DFT results

hexagonal Cr3NaS3 (P6_3/m)
functional: r2SCAN+rVV10
energy of formation: -0.88 eV per atom

antiperovskite Ti3InC (Pm-3m)
functional: r2SCAN
energy of formation: -0.65 eV per atom

monoclinic ScTlFr2Cl6 (P2_1/c)
functional: HSEsol
energy of formation: -2.04 eV per atom

monoclinic PdMnF4 (P2/c)
functional: r2SCAN+U
energy of formation: -2.19 eV per atom

cubic BaRaPo2 (Fd-3m)
functional: r2SCAN
energy of formation: -1.83 eV per atom

monoclinic Ca3Na2Sb4 (P2_1/c)
functional: PBEsol
energy of formation: -0.74 eV per atom

ScNiAl (Cmcm)
functional: PBE
energy of formation: -0.61 eV per atom

tetragonal Zn3Pt4Li (P4/mmm)
functional: r2SCAN
energy of formation: -0.61 eV per atom

rhombohedral H2SiO2 (R-3m)
functional: r2SCAN
energy of formation: -1.80 eV per atom

rhombohedral ThCoI6 (R-3)
functional: r2SCAN+U+rVV10
energy of formation: -0.90 eV per atom

monoclinic Sc3Pt2Rb3S10 (Cm)
functional: r2SCAN+rVV10
energy of formation: -1.47 eV per atom

monoclinic LiSiON (Cc)
functional: HSE06
energy of formation: -1.84 eV per atom

trigonal CoVB5 (P-3m1)
functional: r2SCAN
energy of formation: -0.19 eV per atom

tetragonal MnZr2Si2 (P4/mbm)
functional: r2SCAN
energy of formation: -0.78 eV per atom

trigonal Al2Ga6S9 (P3m1)
functional: r2SCAN+rVV10
energy of formation: -0.91 eV per atom

Na2HgGeSe4 (I-4)
functional: r2SCAN+rVV10
energy of formation: -0.69 eV per atom